Computed values

monoclinic GeSbAsSe5 (C2) was studied in r2SCAN+rVV10, where its calculated E_gap equals 0.5 eV. TiVO4 (C2221) was studied in r2SCAN+U, where its net spin moment equals 0.2 μB per atom. orthorhombic indium boride (In3B4) (Pmmm) was studied in r2SCAN, where its formation energy from the elements equals 0.4 eV per atom. tetragonal cobalt aluminum silicide (Co5AlSi2) (P4/mmm) was studied in PBEsol, where its density equals 7.39 g/cm3, its decomposition energy (negative if stable) equals 97 meV per atom and its total DOS at the Fermi energy equals 0.58 per eV per atom.